Computed values

* pseudomorphic Pb on bare ZrN(100): RPBE (remark: the same calculation in r2SCAN+rVV10 missed its lab check on wetting; the program warned about an electronic state) energy per atom to add ML 3, referenced to strain-free bulk metal 0.09 eV
* pseudomorphic Zn on Al(110): RPBE (remark: the same calculation in r2SCAN+rVV10 missed its lab check on wetting; two layers have merged into one denser, buckled layer) energy per atom to add ML 3, referenced to strain-free bulk metal 0.00 eV
* pseudomorphic rhenium on titanium (0001): RPBE (remark: the same calculation in r2SCAN+rVV10 missed its lab check on wetting; the slab's magnetism may be an artefact; a layer relaxed to another structure in this method) energy per atom to add ML 3, referenced to strain-free bulk metal 0.31 eV